- K2CaMgP2 (space group No. 72): HSEsol volume per atom 27.4 A^3/atom
- LiCeIrSi2 (space group No. 129): r2SCAN meta-GGA volume per atom 17.8 A^3/atom
- Hf4Co3As4 (space group No. 215), nonmagnetic calculation: r2SCAN meta-GGA volume per atom 16.6 A^3/atom
- Al9O3N7 (space group No. 160): r2SCAN meta-GGA volume per atom 10.2 A^3/atom